Computed values

trigonal La2PBr2 (space group #164), DFT-r2SCAN optimised crystal structure by PBEsol + Boltzmann transport with a constant relaxation time (remark: the same calculation in r2SCAN missed its lab check on Hall coefficients for a constant mean free path; without dispersion, so weakly bound layers or chains may lie too far apart; so anisotropic that a polycrystal's value can lie far from the mean; numerically unsure, as it hardly conducts in one direction) -> weak-field ordinary Hall coefficient at 295 K with the magnetic field along the a axis -8.22 ×10⁻¹⁰ m³/C, normal Hall coefficient at 295 K in a weak magnetic field parallel to c (negative for n-type conduction) -7.66 ×10⁻¹⁰ m³/C, ordinary Hall coefficient R0 in the weak-field limit at 295 K, averaged over directions (negative for electron-like carriers) -8.03 ×10⁻¹⁰ m³/C
C14 Laves phase CsNa2 (space group #194), DFT-r2SCAN optimised crystal structure by LAK + Boltzmann transport with a constant relaxation time (remark: the same calculation in r2SCAN missed its lab check on Hall coefficients for a constant mean free path) -> weak-field ordinary Hall coefficient at 295 K with the magnetic field along the a axis -7.70 ×10⁻¹⁰ m³/C, normal Hall coefficient at 295 K in a weak magnetic field parallel to c (negative for n-type conduction) 1.85 ×10⁻¹⁰ m³/C, ordinary Hall coefficient R0 in the weak-field limit at 295 K, averaged over directions (negative for electron-like carriers) -4.52 ×10⁻¹⁰ m³/C
trigonal Pt2In3 (space group #164), DFT-r2SCAN optimised crystal structure by LAK + Boltzmann transport with a constant relaxation time (remark: the same calculation in r2SCAN missed its lab check on Hall coefficients for a constant mean free path) -> weak-field ordinary Hall coefficient at 295 K with the magnetic field along the a axis 5.25 ×10⁻¹⁰ m³/C, normal Hall coefficient at 295 K in a weak magnetic field parallel to c (negative for n-type conduction) 5.45 ×10⁻¹⁰ m³/C, ordinary Hall coefficient R0 in the weak-field limit at 295 K, averaged over directions (negative for electron-like carriers) 5.32 ×10⁻¹⁰ m³/C
Lu4Ni13C4 (space group Cmmm), r2SCAN structure, axes c < a < b by r2SCAN + Boltzmann transport with a constant relaxation time (remark: this method missed its lab check on Hall coefficients for a constant mean free path; a component's sign depends on the scattering that is assumed) -> weak-field ordinary Hall coefficient at 295 K with the magnetic field along the a axis 2.82 ×10⁻¹⁰ m³/C, low-field Hall coefficient R0 for H ∥ b at T = 295 K 9.84 ×10⁻¹⁰ m³/C, normal Hall coefficient at 295 K in a weak magnetic field parallel to c (negative for n-type conduction) 1.78 ×10⁻¹⁰ m³/C, ordinary Hall coefficient R0 in the weak-field limit at 295 K, averaged over directions (negative for electron-like carriers) 4.82 ×10⁻¹⁰ m³/C
tetragonal Nb2OsB2 (space group #128), DFT-r2SCAN optimised crystal structure by r2SCAN + spin-orbit coupling + Boltzmann transport with a constant relaxation time (remark: the same calculation in r2SCAN missed its lab check on Hall coefficients for a constant mean free path) -> weak-field ordinary Hall coefficient at 295 K with the magnetic field along the a axis 5.28 ×10⁻¹⁰ m³/C, normal Hall coefficient at 295 K in a weak magnetic field parallel to c (negative for n-type conduction) -9.99 ×10⁻¹⁰ m³/C, ordinary Hall coefficient R0 in the weak-field limit at 295 K, averaged over directions (negative for electron-like carriers) 0.185 ×10⁻¹⁰ m³/C
monoclinic ZrCu (space group #11), r2SCAN-relaxed structure, a < b < c by LAK + Boltzmann transport with a constant relaxation time (remark: the same calculation in r2SCAN missed its lab check on Hall coefficients for a constant mean free path; the lattice has imaginary phonons at 295 K in one or more functionals; the mean Hall coefficient's sign depends on the scattering that is assumed) -> ordinary Hall coefficient R0 in the weak-field limit at 295 K, averaged over directions (negative for electron-like carriers) -0.697 ×10⁻¹⁰ m³/C
cubic Ta3Sb (space group #223), DFT-r2SCAN optimised crystal structure by LAK + Boltzmann transport with a constant relaxation time (remark: the same calculation in r2SCAN missed its lab check on Hall coefficients for a constant mean free path) -> ordinary RH at 295 K (low-field limit, negative if electron-like) 2.78 ×10⁻¹⁰ m³/C
tetragonal Nb4NiSi (space group #124), DFT-r2SCAN optimised crystal structure by HSE06 + Boltzmann transport with a constant relaxation time (remark: the same calculation in r2SCAN missed its lab check on Hall coefficients for a constant mean free path; so anisotropic that a polycrystal's value can lie far from the mean) -> weak-field ordinary Hall coefficient at 295 K with the magnetic field along the a axis 5.88 ×10⁻¹⁰ m³/C, normal Hall coefficient at 295 K in a weak magnetic field parallel to c (negative for n-type conduction) -1.22 ×10⁻¹⁰ m³/C, ordinary Hall coefficient R0 in the weak-field limit at 295 K, averaged over directions (negative for electron-like carriers) 3.51 ×10⁻¹⁰ m³/C
tetragonal Y2Cu2In (space group #127), DFT-r2SCAN optimised crystal structure by PBEsol + Boltzmann transport with a constant relaxation time (remark: the same calculation in r2SCAN missed its lab check on Hall coefficients for a constant mean free path) -> weak-field ordinary Hall coefficient at 295 K with the magnetic field along the a axis 0.341 ×10⁻¹⁰ m³/C, normal Hall coefficient at 295 K in a weak magnetic field parallel to c (negative for n-type conduction) 1.71 ×10⁻¹⁰ m³/C, ordinary Hall coefficient R0 in the weak-field limit at 295 K, averaged over directions (negative for electron-like carriers) 0.798 ×10⁻¹⁰ m³/C
tetragonal BaIr2B2 (space group #139), DFT-r2SCAN optimised crystal structure by PBEsol + Boltzmann transport with a constant mean free path (remark: the same calculation in r2SCAN missed its lab check) -> weak-field ordinary Hall coefficient at 295 K with the magnetic field along the a axis -7.58 ×10⁻¹⁰ m³/C, normal Hall coefficient at 295 K in a weak magnetic field parallel to c (negative for n-type conduction) 13.2 ×10⁻¹⁰ m³/C, ordinary Hall coefficient R0 in the weak-field limit at 295 K, averaged over directions (negative for electron-like carriers) -0.658 ×10⁻¹⁰ m³/C
NiSi2P3 (space group Imm2), r2SCAN structure, axes a < c < b by LAK + Boltzmann transport with a constant relaxation time (remark: the same calculation in r2SCAN missed its lab check on Hall coefficients for a constant mean free path; so anisotropic that a polycrystal's value can lie far from the mean) -> weak-field ordinary Hall coefficient at 295 K with the magnetic field along the a axis 43.7 ×10⁻¹⁰ m³/C, low-field Hall coefficient R0 for H ∥ b at T = 295 K 4.65 ×10⁻¹⁰ m³/C, normal Hall coefficient at 295 K in a weak magnetic field parallel to c (negative for n-type conduction) 5.73 ×10⁻¹⁰ m³/C, ordinary Hall coefficient R0 in the weak-field limit at 295 K, averaged over directions (negative for electron-like carriers) 18.0 ×10⁻¹⁰ m³/C
rhombohedral RbGa7 (space group #166), DFT-r2SCAN optimised crystal structure by r2SCAN + spin-orbit coupling + Boltzmann transport with a constant mean free path (remark: the same calculation in r2SCAN missed its lab check; a component's sign depends on the scattering that is assumed; so anisotropic that a polycrystal's value can lie far from the mean) -> weak-field ordinary Hall coefficient at 295 K with the magnetic field along the a axis -73.8 ×10⁻¹⁰ m³/C, normal Hall coefficient at 295 K in a weak magnetic field parallel to c (negative for n-type conduction) -17.5 ×10⁻¹⁰ m³/C, ordinary Hall coefficient R0 in the weak-field limit at 295 K, averaged over directions (negative for electron-like carriers) -55.1 ×10⁻¹⁰ m³/C
C15 CaPt2 (space group Fd-3m), r2SCAN structure by r2SCAN + Boltzmann transport with a constant mean free path (remark: this method missed its lab check; the mean Hall coefficient's sign depends on the scattering that is assumed; the bands' parts of the mean Hall coefficient nearly cancel, so unequal scattering could change even its sign) -> ordinary RH at 295 K (low-field limit, negative if electron-like) -0.601 ×10⁻¹⁰ m³/C
K3Hg11 (space group Immm), r2SCAN structure, axes a < b < c by LAK + Boltzmann transport with a constant relaxation time (remark: the same calculation in r2SCAN missed its lab check on Hall coefficients for a constant mean free path; the mean Hall coefficient's sign depends on the scattering that is assumed) -> weak-field ordinary Hall coefficient at 295 K with the magnetic field along the a axis -12.1 ×10⁻¹⁰ m³/C, low-field Hall coefficient R0 for H ∥ b at T = 295 K -2.76 ×10⁻¹⁰ m³/C, normal Hall coefficient at 295 K in a weak magnetic field parallel to c (negative for n-type conduction) -8.69 ×10⁻¹⁰ m³/C, ordinary Hall coefficient R0 in the weak-field limit at 295 K, averaged over directions (negative for electron-like carriers) -7.84 ×10⁻¹⁰ m³/C
rock-salt LaSe (space group #225), DFT-r2SCAN optimised crystal structure by HSE06 + Boltzmann transport with a constant mean free path (remark: the same calculation in r2SCAN missed its lab check; without dispersion, so weakly bound layers or chains may lie too far apart) -> ordinary RH at 295 K (low-field limit, negative if electron-like) -2.85 ×10⁻¹⁰ m³/C
low-temperature Ni3Sn2, r2SCAN cell and atomic positions, with c > a > b by r2SCAN + spin-orbit coupling + Boltzmann transport with a constant mean free path (remark: the same calculation in r2SCAN missed its lab check) -> weak-field ordinary Hall coefficient at 295 K with the magnetic field along the a axis 1.45 ×10⁻¹⁰ m³/C, low-field Hall coefficient R0 for H ∥ b at T = 295 K 2.83 ×10⁻¹⁰ m³/C, normal Hall coefficient at 295 K in a weak magnetic field parallel to c (negative for n-type conduction) 0.155 ×10⁻¹⁰ m³/C, ordinary Hall coefficient R0 in the weak-field limit at 295 K, averaged over directions (negative for electron-like carriers) 1.48 ×10⁻¹⁰ m³/C
orthorhombic Nb4B3C2 (space group #63), r²SCAN geometry, c < a < b setting by LAK + Boltzmann transport with a constant relaxation time (remark: the same calculation in r2SCAN missed its lab check on Hall coefficients for a constant mean free path; so anisotropic that a polycrystal's value can lie far from the mean) -> weak-field ordinary Hall coefficient at 295 K with the magnetic field along the a axis -2.76 ×10⁻¹⁰ m³/C, low-field Hall coefficient R0 for H ∥ b at T = 295 K -5.97 ×10⁻¹⁰ m³/C, normal Hall coefficient at 295 K in a weak magnetic field parallel to c (negative for n-type conduction) -2.52 ×10⁻¹⁰ m³/C, ordinary Hall coefficient R0 in the weak-field limit at 295 K, averaged over directions (negative for electron-like carriers) -3.75 ×10⁻¹⁰ m³/C
orthorhombic La2Ni2Zn (space group #71), r2SCAN-relaxed structure, a < b < c by PBEsol + Boltzmann transport with a constant relaxation time (remark: the same calculation in r2SCAN missed its lab check on Hall coefficients for a constant mean free path; a component's sign depends on the scattering that is assumed) -> weak-field ordinary Hall coefficient at 295 K with the magnetic field along the a axis 2.78 ×10⁻¹⁰ m³/C, low-field Hall coefficient R0 for H ∥ b at T = 295 K 3.38 ×10⁻¹⁰ m³/C, normal Hall coefficient at 295 K in a weak magnetic field parallel to c (negative for n-type conduction) 4.08 ×10⁻¹⁰ m³/C, ordinary Hall coefficient R0 in the weak-field limit at 295 K, averaged over directions (negative for electron-like carriers) 3.41 ×10⁻¹⁰ m³/C
orthorhombic Ca2Pd2Ge (space group #43), r²SCAN geometry, c < a < b setting by r2SCAN + Boltzmann transport with a constant mean free path (remark: this method missed its lab check; the mean Hall coefficient's sign depends on the scattering that is assumed; so anisotropic that a polycrystal's value can lie far from the mean) -> weak-field ordinary Hall coefficient at 295 K with the magnetic field along the a axis -54.1 ×10⁻¹⁰ m³/C, low-field Hall coefficient R0 for H ∥ b at T = 295 K -35.5 ×10⁻¹⁰ m³/C, normal Hall coefficient at 295 K in a weak magnetic field parallel to c (negative for n-type conduction) -4.29 ×10⁻¹⁰ m³/C, ordinary Hall coefficient R0 in the weak-field limit at 295 K, averaged over directions (negative for electron-like carriers) -31.3 ×10⁻¹⁰ m³/C
ScAgGe (space group P-62m), r2SCAN structure by r2SCAN + spin-orbit coupling + Boltzmann transport with a constant relaxation time (remark: the same calculation in r2SCAN missed its lab check on Hall coefficients for a constant mean free path; the mean Hall coefficient's sign depends on the scattering that is assumed; so anisotropic that a polycrystal's value can lie far from the mean) -> weak-field ordinary Hall coefficient at 295 K with the magnetic field along the a axis -2.70 ×10⁻¹⁰ m³/C, normal Hall coefficient at 295 K in a weak magnetic field parallel to c (negative for n-type conduction) 88.4 ×10⁻¹⁰ m³/C, ordinary Hall coefficient R0 in the weak-field limit at 295 K, averaged over directions (negative for electron-like carriers) 27.7 ×10⁻¹⁰ m³/C
hexagonal ordered ZrSb0.5P0.5 (space group #194), DFT-r2SCAN optimised crystal structure by HSE06 + Boltzmann transport with a constant relaxation time (remark: the same calculation in r2SCAN missed its lab check on Hall coefficients for a constant mean free path) -> weak-field ordinary Hall coefficient at 295 K with the magnetic field along the a axis -11.7 ×10⁻¹⁰ m³/C, normal Hall coefficient at 295 K in a weak magnetic field parallel to c (negative for n-type conduction) -7.32 ×10⁻¹⁰ m³/C, ordinary Hall coefficient R0 in the weak-field limit at 295 K, averaged over directions (negative for electron-like carriers) -10.2 ×10⁻¹⁰ m³/C
ZrPdGe (space group Pnma), r2SCAN structure, axes b < a < c by LAK + Boltzmann transport with a constant mean free path (remark: the same calculation in r2SCAN missed its lab check; its Fermi surface is small, so slight doping could change this greatly) -> weak-field ordinary Hall coefficient at 295 K with the magnetic field along the a axis -275 ×10⁻¹⁰ m³/C, low-field Hall coefficient R0 for H ∥ b at T = 295 K 96.0 ×10⁻¹⁰ m³/C, normal Hall coefficient at 295 K in a weak magnetic field parallel to c (negative for n-type conduction) 91.0 ×10⁻¹⁰ m³/C, ordinary Hall coefficient R0 in the weak-field limit at 295 K, averaged over directions (negative for electron-like carriers) -29.2 ×10⁻¹⁰ m³/C
Mo2GaC MAX phase, DFT-r2SCAN optimised crystal structure by r2SCAN + spin-orbit coupling + Boltzmann transport with a constant relaxation time (remark: the same calculation in r2SCAN missed its lab check on Hall coefficients for a constant mean free path; the mean Hall coefficient's sign depends on the scattering that is assumed; so anisotropic that a polycrystal's value can lie far from the mean) -> weak-field ordinary Hall coefficient at 295 K with the magnetic field along the a axis -0.449 ×10⁻¹⁰ m³/C, normal Hall coefficient at 295 K in a weak magnetic field parallel to c (negative for n-type conduction) 0.702 ×10⁻¹⁰ m³/C, ordinary Hall coefficient R0 in the weak-field limit at 295 K, averaged over directions (negative for electron-like carriers) -0.065 ×10⁻¹⁰ m³/C
δ-Ni2Al3, DFT-r2SCAN optimised crystal structure by LAK + Boltzmann transport with a constant mean free path (remark: the same calculation in r2SCAN missed its lab check) -> weak-field ordinary Hall coefficient at 295 K with the magnetic field along the a axis 3.01 ×10⁻¹⁰ m³/C, normal Hall coefficient at 295 K in a weak magnetic field parallel to c (negative for n-type conduction) 4.07 ×10⁻¹⁰ m³/C, ordinary Hall coefficient R0 in the weak-field limit at 295 K, averaged over directions (negative for electron-like carriers) 3.36 ×10⁻¹⁰ m³/C